DFT results

TaMoS₄ (space group P6̄m2, hexagonal), -1% (0001) biaxial strain / PBE+D3(BJ) / DOS near EF (about ±0.2 eV): 0.385 states/eV per atom / energy difference ΔE with respect to the unstrained lattice: 3.152 meV per atom / average in-plane stress (tensile positive): -2.813 GPa
CoPdNi₂Si₈ (space group Cm, monoclinic), -0.8% (010) biaxial strain / MACE-MPA-0 (machine-learned potential) / mean atomic volume: 13.9 Å^3/atom
Sn₄S₃Se, nanosheet, in-plane εxx = εyy = +2.25% / HSE06@PBE / calculated bandgap energy: 1.59 eV
NaTl (space group Fd3̄m, cubic) / PBE+D3(BJ) / calculated bandgap energy: 0.00 eV
Ni3Sn2Sb2 (space group C2/m) / r²SCAN / mean atomic volume: 18.1 Å^3/atom
Nd2V2O7 (space group Fd-3m), +3% biaxial strain in the (001) plane, other dimensions held / GGA-PBEsol / average distance from each atom to its closest neighbor: 2.038 Å / minimum first-shell distance around Nd: 2.232 Å / longest Nd–neighbour distance in the first coordination sphere: 2.232 Å
LaPtAl₃ (space group I4mm, tetragonal) / GGA-PBE / elastic tensor component C33: 151.3 GPa / elastic tensor component C44: 47.61 GPa / Poisson's ratio from the Hill-averaged bulk and shear moduli: 0.294 / longitudinal sound velocity vl (polycrystalline): 4.744 km s⁻¹ / aggregate shear-wave velocity VS: 2.563 km s⁻¹ / θD from the mean sound velocity: 310.6 K
SiGe₂C (space group P4̄m2, tetragonal), +1% [100] uniaxial strain / GGA-PBEsol / mean atomic volume: 16.5 Å^3/atom
MgHgSeTe (space group Pmm2, orthorhombic) / WC / average electron effective mass: 0.06 m0
SnGeN₂ (space group I4̄2d, tetragonal), under 9 GPa / r²SCAN / mean atomic volume: 13.4 Å^3/atom
Ag₃Cu₃Al₂ (space group Pm, monoclinic) / GGA-PBE / mean atomic volume: 14.9 Å^3/atom
Fe₃PdNi₂ (space group C2/m, monoclinic) / EAM (force field) / modulus of rigidity (Hill average): 44.62 GPa / Young's modulus E in the Hill approximation: 121.7 GPa / Poisson's ratio from the Hill-averaged bulk and shear moduli: 0.363 / longitudinal sound velocity vl (polycrystalline): 4.801 km s⁻¹ / aggregate shear-wave velocity VS: 2.224 km s⁻¹ / θD from the mean sound velocity: 325.7 K
BaSrNiWO₆ (space group F4̄3m, cubic) / r²SCAN / net magnetic moment μ: 0.20 Bohr magnetons per atom
Sn₄SeTe₃ (space group P4/mmm, tetragonal) / r²SCAN / formation energy per atom: -0.28 eV per atom
Ga₃Al₂N₃As₂ (space group R3m, rhombohedral) / AM05 / DOS near EF (about ±0.2 eV): 0.141 states/eV per atom
SC16 AlAs / GGA-PBE / K0: 66 GPa; vs expt.: AlAs (F-43m): bulk modulus 75.3 GPa
YInN₂ (space group R3̄m, rhombohedral) / GGA-PBEsol / static dielectric constant: 36.3
Sn₄Ge₃Si₅ (space group Cm, monoclinic), under 2 GPa / GGA-PBEsol / calculated bandgap energy: 0.00 eV
Al₂PAs (space group R3m, rhombohedral), +1.5% (112̄0) biaxial strain / SevenNet-0+D3(BJ) (machine-learned potential) / mean atomic volume: 21.8 Å^3/atom
Hg4SnSeTe4 (space group R3m) / GGA-PBEsol / formation energy per atom: -0.14 eV per atom
InGaSSe, sheet / GGA-PBEsol (remark: doubtful) / conduction band minimum below the vacuum level: 4.44 eV
SnPtSe₄ (space group P2/m, monoclinic), -0.5% (100) biaxial strain / r²SCAN+D3(BJ) / unit-cell parameter a: 5.800 Å / unit-cell parameter b: 3.762 Å / c lattice constant: 6.485 Å / theoretical density: 7.391 g/cm3 / average distance from each atom to its closest neighbor: 2.548 Å / minimum first-shell distance around Sn: 2.666 Å
MoP (space group P-6m2), -0.8% uniaxial strain along [0001] / LDA / avg. transverse strain εT: 0.267 %
TaCr₃Si₄ (space group R3, rhombohedral), +3% [0001] uniaxial strain / GGA-PBEsol / calculated bandgap energy: 0.00 eV